Simulation summary

Task: estimate the PBEsol result for Al2 Co1 Cr1 Pt2 Ti2 in Pmmm (+1.5% uniaxial strain parallel to [100]).
Answer: volume per atom 13.6 Å³ per atom